Calculated properties

According to r²SCAN+rVV10, harmonic, half-Heusler YPdSb [F-43m] has a maximum phonon frequency (r2SCAN) of 192 cm^-1, a phonon ω_min (r2SCAN, negative if imaginary, else 0) of 0 cm^-1, a r2SCAN-calculated lowest optical vibrational frequency at Γ (minus sign for imaginary modes) of 146 cm^-1, an average vibrational frequency of Sb (r2SCAN) of 129 cm^-1 and a single-axis r.m.s. atomic displacement √⟨u²⟩ of Sb at T = 298 K (r2SCAN with van der Waals correction) of 0.072 angstrom.